DFT results

We ran PW91 on tetragonal Pt3Al (space group I4/mcm) and found that its density of states within about 0.2 eV of the Fermi level is 0.492 states/eV per atom.

When MgZnH3F (space group Cm) is calculated with r2SCANh, the calculated band gap is 3.1 eV.

We ran DFT (PBEsol) on the (11-20) surface plane of rhombohedral Al4PAs2Sb (space group R3m) (film thickness 10.2 Å) and found that its surface energy is 0.7 J/m2.

We ran DFT (PBEsol) on the (010) surface plane of monoclinic TaMo3N4 (space group C2/m) (film thickness 4.3 Å) and found that its work function is 4.0 eV.

We ran DFT (PBE) on the (010) surface plane of orthorhombic ordered ZnS0.5Se0.5 (space group Pmc2_1) (film thickness 6.8 Å) and found that its electron affinity is 3.8 eV.

We ran DFT (PBE) on the (10-10) surface plane of trigonal MgCd2Zn3O6 (space group P31m) (film thickness 15.3 Å) and found that its ionization energy is 5.7 eV.

When a substitutional Fe impurity at the Ga site (Fe(Ga)) in orthorhombic ordered In0.75Ga0.25P (space group Amm2) (site fraction 1/4) is calculated with DFT (PBE) (remark: doubtful: the moment doesn't fit the electron count, so bands are partly filled on this k-mesh), the net spin moment of the cell is 4.218 μB and the largest spin moment on one atom is 3.246 μB.

We ran DFT-LDA on a substitutional Si impurity at the P site (Si(P)) (site 2 of 3) in monoclinic ordered NbAs0.25P0.75 (space group Cm) (doped at 1 in 9, biaxially strained by +1% in the (001) plane (tetragonal {101})) and found that its lattice constant a is 11.90 Å, its lattice constant b is 3.350 Å, its lattice constant c is 6.672 Å, its mean distance from the doped site to its 6 nearest neighbours is 2.557 Å and its change in volume per atom is 0.420 %.

We ran WC on B2 CoFe (space group Pm-3m) (remark: doubtful) and found that its density of states within about 0.4 eV of the Fermi level is 0.835 states/eV per atom and its spin polarisation near the Fermi level is -57.83 %.

When orthorhombic Li4SrCaNb4O14 (space group Amm2) is calculated with DFT (PBEsol) (remark: doubtful), the hole mass (harmonic mean over directions) is 4.180 m_e.

When neutral interstitial S (S(i)) in trigonal Ga4TeSe2S (space group P3m1) (supercell size: 32 atoms, reference: pure elements) is calculated with r2SCAN+D4 (remark: doubtful: it includes the strain energy of another functional's geometry), the defect formation energy is 0.9 eV.

We ran MACE-MPA-0 (machine-learned potential) on monoclinic AlIn3PAs3 (space group Pm) and found that its highest zone-centre vibration of the computed cell is 382.9 cm⁻¹ and its energy of mixing from In4PAs3 and Al4PAs3 in the Pm structure is 14.29 meV/atom.

We ran DFT (PBEsol) on tetragonal MnCoFe5Ni (space group P4/mmm) and found that its calculated band gap is 0.0 eV.

When a substitutional Zn impurity at the Al site (Zn(Al)) in rhombohedral InAlS3 (space group R-3) (site fraction 1/6) is calculated with DFT (PBEsol) (remark: doubtful: the moment doesn't fit the electron count, so bands are partly filled on this k-mesh), the net spin moment of the cell is 0.750 μB and the largest spin moment on one atom is 0.115 μB.

When rhombohedral lithium gallium sulfide (space group R3m) is calculated with DFT (PBE), the lattice constant a is 3.824 Å and the lattice constant c is 19.45 Å.

When orthorhombic YCo4Ni (space group Cmmm) is calculated with DFT (PBEsol), the density is 8.068 g/cm³, the mean distance to the nearest neighbour is 2.446 Å, the lattice constant a is 4.735 Å, the lattice constant b is 8.580 Å, the lattice constant c is 3.884 Å and the mean distance from Ni to its 6 nearest neighbours is 2.453 Å.